Computed values

At the HSEsol level, RuAgO4 (C2/c) shows a density of states within about 0.4 eV of the Fermi energy of 0.255 states/eV per atom.